An O atom (bonded to 1 In and 3 Zn; 3.39 Å from the defect) at an O vacancy with one H 3.4 Å away (charge -1; as H on metal; the missing O was bonded to 1 Ga and 2 Zn; the metals nearest to the vacant site are Zn at 1.6 Å, Zn at 1.7 Å, Zn at 2.1 Å, Zn at 2.2 Å and Zn at 3.3 Å) in amorphous In-Ga-Zn-O (In:Ga:Zn = 1:1:4) was studied in HSE06 on r²SCAN geometries (remark: such values missed their lab check; a learned potential made the glass; it may ionize in a larger cell; metals trap two of the electrons, and in HSE06 such forms are almost never as stable as charge +1; includes a lasting rearrangement of the glass), where its ¹⁷O quadrupole coupling constant (C_Q) equals -3.26 MHz.

Within ωB97M-V//ωB97X-D3(BJ), the gas-phase protolysis GeCl2(OH)2 + H2O → GeCl(OH)3 + HCl is found to have a Δ$_r$H(298 K) of 24.0 kJ mol⁻¹, a ΔG$_{rxn}$ (100 °C, 1 bar) of 23.8 kJ mol⁻¹, a ΔG$_{rxn}$ (200 °C, 1 bar) of 23.6 kJ mol⁻¹, a ΔG$_{rxn}$ (300 °C, 1 bar) of 23.3 kJ mol⁻¹ and a ΔG$_{rxn}$ (400 °C, 1 bar) of 22.8 kJ mol⁻¹.

A neutral P atom on N's site in clean InN(0001)-2×2 with In adatoms (1.30 nm² cell) was studied in r²SCAN+rVV10 (remark: its electronic state is in doubt), where its P Bader charge, second atomic layer equals -0.98 e.

Within r²SCAN on HSE06 geometries, the N–Zr complex (N$_{O}$–Zr$_{La}$) in A-lanthana (charge +1, spin 1/2, on the O site with 6 La at a mean 2.73 Å, about C1 symmetry, nucleus: La with 6 O at 2.35 to 2.72 Å and 1 N at 2.76 Å, 2.76 Å from the atom with the most spin) (remark: this charge is never the stable one; the isotropic part lacks core polarization) is found to have an isotropic part of the ¹³⁹La hyperfine tensor of -12.6 MHz and an anisotropic ¹³⁹La hyperfine coupling constant b (A∥ = a + 2b) of 2.00 MHz.

A Ti atom (bonded to 1 C at 2.12 Å, 4 Al at 2.80 to 3.05 Å and 4 Ti at 2.90 to 2.93 Å; 2.1 Å from the defect's centre; 4.1 Å into the electrode from the electrode's outer plane) at a C vacancy (2.0 Å into the electrode from the electrode's outer plane) in a stack of Ti$_3$AlC(001)/amorphous HfO$_2$/Ti$_3$AlC(001) was studied in PBEsol ΔSCF on r²SCAN geometries (remark: atoms' shifts narrowly missed their lab check; one small model of the interface; the stack's own moments are left out), where its Ti 2p3/2 core-electron binding energy (CEBE) from the Fermi level, with one-line calibration to experiment equals 454.51 eV, its ΔBE of Ti 2p (reference: mean line inside the electrode, defect absent) equals -0.10 eV, its initial-state contribution to the Ti 2p core-level shift relative to the mean line position inside the electrode without the defect equals -0.02 eV and its final-state contribution to the Ti 2p core-level shift relative to the mean line inside the electrode without the defect equals -0.08 eV.

An O atom (neighbours Zn at 1.94 Å (which has 4 O), Zn at 1.97 Å (4 O), Zn at 1.98 Å (4 O), Zn at 2.05 Å (3 O); 2.85 Å from the defect) at an O vacancy (charge 0; the missing O was bonded to 4 Zn; nearest metals Zn at 1.3 Å, Zn at 1.7 Å, Zn at 1.8 Å, Zn at 2.9 Å and Zn at 3.5 Å) in amorphous Ga-Zn oxide (Ga:Zn = 1:5) (1 eV broadening, energy scale calibrated to ZnO's measured peak) was studied in LAK with a full core hole on r²SCAN geometries (remark: such values missed their lab check; a learned potential made the glass), where its O K-edge onset energy (σ = 0.25 Mb) equals 531.94 eV, its center of mass of the O K-edge XAS spectrum between 528 and 548 eV equals 538.62 eV, its 1st peak energy in O K-XANES (of 2 peaks) equals 534.6 eV and its hν at the 2nd of 2 O K-edge absorption maxima equals 543.6 eV.

Within B3LYP-D4/C-PCM with no outer waters, [V(C$_6$H$_4$O$_2$)(H$_2$O)$_4$]⁺(aq) (octahedral, triplet, ligand bound by 2 phenolic O; ligand, in any protonation state: catecholate) is found to have an internuclear distance between the most positively charged H and the O bonded to it of 0.972 Å, a ZPE of 487.9 kJ mol⁻¹ and a vanadium coordination number (CN) of 6.

Within ωB97M-V/SMD//B3LYP-D4, the aqueous cleavage of the Si-N bond of Si(CH3)3-NHSiH3 (a cluster model of SiCN) by H3PO4 with H3O⁺ (3 further explicit waters, etchant at 1 mol/L, its parts already together, direct path with no adduct) (remark: this method missed its lab check) is found to have a relative Gibbs energy of the pre-reactive complex (25 °C, separated reactants as zero) of -7.3 kJ mol⁻¹, a ΔG‡ relative to separated reactants (Si-O forming, Si-N breaking, H transfer, 25 °C) of 18.7 kJ mol⁻¹ and a ΔG of the product complex vs. separated reactants (25 °C) of -59.6 kJ mol⁻¹.